{"formula": "Rb2MgU2S6", "sg": "C2/m", "xc": "r2SCAN+rVV10", "average volume per atom [A^3/atom]": 28.6}
{"formula": "LaPdAuSn", "sg": "P63mc", "xc": "r²SCAN", "average volume per atom [A^3/atom]": 23.0}
{"formula": "NpCr2Si2", "sg": "I4/mmm", "xc": "r²SCAN", "average volume per atom [A^3/atom]": 17.0}
{"formula": "V3C2 (vanadium carbide)", "sg": "R-3c, no. 167", "xc": "r²SCAN", "average volume per atom [A^3/atom]": 10.2}
{"formula": "Ta-Mo-Ni compound TaMoNi6", "sg": "Pmm2, no. 25", "xc": "r²SCAN", "average volume per atom [A^3/atom]": 11.8}
{"formula": "CsK2Sn2Br7 (cesium potassium tin bromide)", "sg": "Imm2, no. 44", "xc": "r2SCAN+rVV10", "average volume per atom [A^3/atom]": 37.1}
{"formula": "La-Au-In compound LaAu6In2", "sg": "Immm, no. 71", "xc": "r²SCAN", "average volume per atom [A^3/atom]": 22.1}
{"formula": "Ba-Ag-In-Ga compound Ba2Ag3In4Ga", "sg": "P-4m2, no. 115", "xc": "r²SCAN", "average volume per atom [A^3/atom]": 26.8}